{"formula": "Ta4MoSe10", "sg": "Cm, monoclinic", "case": "Nb_Ta (site 3 of 4), 1 in 12", "xc": "rVV10", "substitution energy E_sub [eV]": -0.21}
{"formula": "Hf2Nb2Se3STe4", "sg": "P1, triclinic", "xc": "LDA", "remark": "doubtful: it includes the strain energy of another functional's geometry", "mixing enthalpy with respect to Cm HfNbSe2Te2 and Cm HfNbS2Te2 [meV atom⁻¹]": 4.324}